Simulation summary

Within harmonic transition-state theory on RPBE//rev-vdW-DF2, the reaction Ru(cyclo[CH2CHCHCHCHCH])(CO)3* → Ru(CO)3* + cyclo[CH2CHCHCHCHCH]* on Ru/Si-terminated CsCl-type RuSi(110) (remark: an adsorbate's ring lies on the surface, and has nearly left its metal; only an estimate, as no saddle converged) is found to have a log10 of the forward rate constant in s⁻¹ (200 °C) of 11.1, a log10 of the forward rate constant in s⁻¹ (300 °C) of 11.5 and a log10 of the forward rate constant in s⁻¹ (400 °C) of 11.8.
gaseous CoFCl(tmeda)⁺ (quintet, cation of: chlorofluoro(tetramethylethylenediamine)cobalt) was studied in ωB97X-D3(BJ), where its zero-point energy equals 6.352 eV.
Within harmonic transition-state theory on r2SCAN+rVV10//rev-vdW-DF2, the reaction Ir(cyclo[C(CH2)CHCHCHCH])(chd)* → Ir(chd)* + cyclo[C(CH2)CHCHCHCH]* on Ir(100) (chd: 1,3-cyclohexadiene) (remark: the same calculation in rev-vdW-DF2 missed its lab check on barriers; the barrier may be far too high, as the path may not begin at the reactant's lowest pose) is found to have a log10 of the backward rate constant in s⁻¹ (300 °C, per site at unit coverages) of -0.2.
Within ωB97X-D3(BJ), the homogeneous gas-phase protolytic reaction between ScBrF2 and HF producing ScF3 and HBr is found to have a reaction entropy at 298 K and 1 bar of -5.5 J/(mol K) and a zero-point contribution to the reaction enthalpy of -6.0 kJ/mol.
The recoil ejection of AlF from the surface of AlN(10-10), with one F on each top Al and one H on each top N (kick along the outward normal to the group AlF as a whole, which has 3 Al-N bonds to the surface and whose Al lies 1.56 Å below the highest atom, 0.93 nm² cell at 0 K) was studied in r2SCAN molecular dynamics (remark: not checked against measurements; the threshold for a recoil of one of its atoms alone could be quite different), where its threshold recoil energy equals 14.4 eV and its ratio of the threshold recoil energy to the frozen-atom removal energy equals 1.55.
Interstitial Co in B-Nb2O5 in C2/c was studied in DFT-HSE06 (remark: a lower state may be missing; the carriers may be the host's own; a charge may not be stable; a further charge may be stable; this method missed its lab check), where its highest stable charge equals 7 e.
H-terminated 4H-SiC(000-1) (one H per top C atom) after adsorption of 3.1 HCl per nm² (0.98 nm² cell) was studied in r2SCAN+rVV10 (remark: a rebuilt layer, which a real surface needn't reach; on the hexagonally stacked one of this polytype's two terraces), where its number of broken back bonds in the cell equals 3.
Within PBE0-D3(BJ)//ωB97X-D3(BJ), the gas-phase acac/silyl exchange Ir(acac)(cod) + SiHCl3 → Ir(SiCl3)(cod) + Hacac (Hacac: acetylacetone (enol), acac: acetylacetonate, cod: 1,5-cyclooctadiene) (remark: not checked against measurements) is found to have a transition-state enthalpy at 298 K (relative to the separated reactants, singlet path, step 1 of 2) of 12.8 kJ/mol.
Within rev-vdW-DF2//r2SCAN+rVV10, the etch step (*NH)(*O)2SiF + HF(g) + NH3(g) → (*O)2SiF2···*NH2 + NH3(g) (HF adding across the Si-N back bond, with NH3 as the proton's relay; NH in place of one of the site's O neighbours) on SiO2(101) (α-cristobalite) with a surface hydroxyl density of 4.9 nm⁻² in the form of single silanols (1.63 nm² cell) (remark: r2SCAN+rVV10 missed its lab check on barriers; a higher saddle may lie on the way; the saddle covers only a later part of the step) is found to have an activation barrier (from the adsorbed state) of 0.65 eV, a transition-state energy (relative to the separated reactants) of -0.90 eV and an overall barrier (largest rise from any state to a later one, desorption included) of 1.10 eV.
Within DD-PBE0 on HSE06 geometries, a technetium-for-silicon substitution (Tc(Si)) in β-Si3N4 (charge -2, spin 1/2, about C1 symmetry, nucleus: Tc with 5 N at 1.96 to 2.45 Å, part of the defect and with the most spin) (remark: not checked against measurements) is found to have a quadrupole coupling eQVzz/h of ⁹⁹Tc of 47.8 MHz.
Within DFT-HSE06, the hafnium–silicon complex (Hf(Al)–Si(Al)) in α-Al2O3 (charge -1, spin 1/2, about C3 symmetry, nucleus: Si with 3 O at 1.87 Å, part of the defect and with the most spin) (remark: this charge is never the stable one; the isotropic part lacks core polarization) is found to have a principal ²⁹Si hyperfine value (smallest in size) of -829 MHz, a principal ²⁹Si hyperfine value (middle in size) of -829 MHz and a principal ²⁹Si hyperfine value (largest in size) of -1008 MHz.
Within HISS, a regular O atom near the interface of SiO2 on 4H-SiC(1-100) (1.1 Å into the amorphous SiO2 from interface 1, total charge +1, reaction: H in a bond of the channel → H on the interface's O) (remark: one path at one site in one model; not checked against measurements) is found to have a forward barrier of 1.36 eV, a reverse barrier of 2.19 eV and a reaction energy (final less initial state) of -0.84 eV.
the reaction Co(acac)2* → Co(CH3C(O)CHC(CH2)O)(acac)* + H* on Al/Co-terminated CoAl(110) (acac: acetylacetonate) was studied in RPBE//rev-vdW-DF2 (remark: this method puts whole depositions too far uphill; the program warned about an electronic state), where its reaction energy (each species adsorbed separately) equals -0.62 eV.
A carbon-for-oxygen substitution (C(O)) in bixbyite In2O3 in Ia-3, cubic (net spin 1 μB at charge +5 and 0 μB at charge +4, in a metastable form at charge +4) was studied in DFT-HSE06 (remark: it has rearranged away from the named sites; one charge is never the lowest (negative U); the same atoms are lower as another defect; an unsure charge correction), where its mass-weighted displacement ΔQ between the charge states (+5/+4) equals 4.59 amu^½ Å and its largest displacement of an atom between the charge states (+5/+4) equals 0.31 Å.
Within r2SCAN with HSE06 band edges, interstitial B in ZrSiO4 in I41/amd (with the pure elements as reservoirs) (remark: a lower state may be missing; an unsure finite-size correction; not checked against measurements) is found to have a formation energy with Fermi level in mid gap of 1.42 eV and a most stable charge with Fermi level in mid gap of 3 e.
Within ωB97M-V/SMD//B3LYP-D4, F⁻-induced Si–O bond scission in the SiO2 model cluster SiF3-OSi(OH)3 in water (no further explicit waters, etchant at 1 mol/L, associative path) (remark: this method missed its lab check; the change with temperature is unreliable; rough, as its top isn't a saddle; with so few waters the barrier may be far off) is found to have a Gibbs energy barrier at 80 °C (largest rise from the reactants or any minimum reached first) of 141.7 kJ/mol and a log10 of the Eyring rate per bond in s⁻¹ (80 °C, 1 mol/L of etchant) of -8.1.
thermal ALD of IrAl on Al/Ir-terminated IrAl(110) from Ir(acac)(CO)2, then Al(CH3CH(CH2)CH3)3 (doses: 10 Pa for 2 s then 100 Pa for 10 s, with 5 s purges, acac: acetylacetonate) was studied in a mean-field microkinetic model on r2SCAN+rVV10//rev-vdW-DF2 (worse than guessing on published processes) (remark: this model missed its lab check; growth from the precursor alone may be false; the model has no sink for the precursor's carbon, so any that stays limits growth; no growth of IrAl, with solid Al2O3 favoured; that may be false, as this functional puts deposition too far uphill), where its net Al growth per cycle (100 °C) equals 0.00 atoms/nm² and its net Ir growth per cycle (100 °C) equals 0.00 atoms/nm².
Within PBEsol + harmonic transition-state theory on rescaled r2SCAN geometries and vibrations, bromine hopping between interstitial positions in TiAlN2 in I4_1/amd, tetragonal (at rest Br takes a site of N and pushes that atom out, in the fastest direction, within the (001) plane) (remark: not checked against measurements; the small cell strains the interstitial, raising its energy; the small cell strains the saddle, raising its energy; one saddle of the network is mostly a move of host atoms, with an assumed prefactor; a lower path may have been missed; most of the impurity would be trapped at vacancies, so a measured diffusivity would be lower) is found to have a log10 of the diffusivity in m²/s (100 °C) of -62.5, a log10 of the diffusivity in m²/s (400 °C) of -38.0, a log10 of the diffusivity in m²/s (800 °C) of -26.7, an activation energy of diffusion (Arrhenius slope at 400 °C) of 4.06 eV and a log10 of the diffusion prefactor D0 in m²/s (400 °C) of -7.6.
Within r2SCAN+rVV10, a neutral In atom on Si's site in (001)-oriented silicon strained −1.5% in plane, with its 2×1 surface capped by hydrogen (2.29 nm² cell) (remark: its k-points omit Γ, so the gap may be too wide) is found to have a highest occupied level of the slab (with In in the sixth atomic layer, relative to vacuum) of -4.88 eV, a lowest unoccupied level of the slab (with In in the sixth atomic layer, relative to vacuum) of -4.73 eV, a highest occupied level of the slab (with In in the ninth atomic layer, relative to vacuum) of -4.82 eV and a lowest unoccupied level of the slab (with In in the ninth atomic layer, relative to vacuum) of -4.71 eV.
One Ar atom in MgAl2O4 in the amorphous state (at one cell's bottleneck, in a ring of 4 Al, 1 Mg and 5 O atoms, centred 1.36 Å from the nearest atom of the undisturbed glass, closest contact Ar to O 2.37 Å) was studied in r2SCAN+rVV10 (remark: not checked against measurements; a learned potential made the glass; bonds of the glass change; a lower path may be missing), where its barrier to permeation (highest point of the easiest path through the glass, relative to the free gas) equals 4.88 eV, its barrier to diffusion (highest point of the easiest path through the glass, relative to the lowest site) equals 2.91 eV and its zero-point correction to the barrier to permeation equals 0.04 eV.
The V_Hf–C complex in HfN in Fm-3m, cubic (C next to 1 N, host N displaced off the lattice sites) was studied in DFT-r2SCAN, where its vibrational energy ħω of C in the fixed host (lowest of three modes) equals 80 meV, its vibrational energy ħω of C in the fixed host (middle of three modes) equals 80 meV and its vibrational energy ħω of C in the fixed host (highest of three modes) equals 144 meV.
Within optB88-vdW on rev-vdW-DF2 geometries, an ordered monolayer of the alcohol C4H10O (R-OH → RO* + ½ H2, R = butyl) on clean Ni(111) single-crystal surface (3.85 molecules per nm², 1 per cell) (remark: not checked against measurements) is found to have a reaction energy per molecule (from the uncoated surface and the gas, negative if favourable) of -0.98 eV.
Within DFT-PBEsol, niobium at the coincidence-lattice interface of rhodium (111) with the (0001) face of β-phase Si3N4 (one solute atom per 1.56 nm², matched at 25:3 surface cells, rotated by 30°, Si3N4 strained by 2% and 2%) (remark: the same calculation in r2SCAN missed its lab check; an idealized interface, with no sites tried inside the Si3N4; the fracture surfaces are metastable; includes a transfer of charge that parted faces wouldn't have) is found to have a Rice-Wang change in the work of separation per solute atom (negative if embrittling) (solute on the Si3N4 fracture surface) of 2.47 eV.
An ordered monolayer of the amine C12H27N (R-NH2 → RNH2*, R = dodecyl) on clean (10-10) facet of GaN was studied in BEEF-vdW on rev-vdW-DF2 geometries (remark: this kind of calculation missed its lab check; at one density or more, protons moved, so the layer isn't quite the equation's product), where its packing density with the lowest energy per molecule (out of 2.43, 3.04 and 4.06) equals 3.04 molecules/nm².